We ran DFT (r2SCAN) on the (0001) surface plane of RhPd3As8 [R-3] (10.4 Å thick film) (remark: doubtful: the cells may differ in a second way, such as a distortion that only some of them made, so their differences needn't come from the stated change) and found that its electronic density of states near the Fermi level (within about 0.2 eV) is 0.445 states/eV per atom. When the (110) surface plane of MgAg2Zn [Fm-3m] (6.8 Å thick film) is calculated with DFT (r2SCAN), the electronic density of states near the Fermi level (within about 0.2 eV) is 0.389 states/eV per atom. We ran DFT-PBEsol on the (100) surface plane of LaPdGeP [P4/nmm] (8.3 Å thick film) and found that its electronic density of states near the Fermi level (within about 0.2 eV) is 0.497 states/eV per atom. When the (001) surface plane of Sc2As [P4/nmm] (7.4 Å thick film) is calculated with DFT-PBEsol, the electronic density of states near the Fermi level (within about 0.2 eV) is 0.967 states/eV per atom. We ran DFT (r2SCAN) on the (110) surface of Ru4GeSi3 [P4/mmm] (6.2 Å film) and found that its electronic density of states near the Fermi level (within about 0.2 eV) is 0.498 states/eV per atom. We ran optB88-vdW on the (10-10) surface plane of Co2AuCuSn4 [P-3m1] (10.5 Å thick film) and found that its electronic density of states near the Fermi level (within about 0.2 eV) is 0.748 states/eV per atom. When the (10-10) surface plane of Ti3N [R-3c] (7.3 Å thick film) is calculated with vdW-DF3-opt1, the electronic density of states near the Fermi level (within about 0.2 eV) is 0.994 states/eV per atom. When LaYCu2 [Fm-3m] is calculated with MS-B86bl, the electronic density of states near the Fermi level (within about 0.2 eV) is 0.726 states/eV per atom and the mean carrier speed at the Fermi energy is 4.115 10⁵ m/s.